Calculations on rhombohedral RhCoLa₂O₆ [#148] with r2SCAN yield a volume of 12.1 Å³/atom.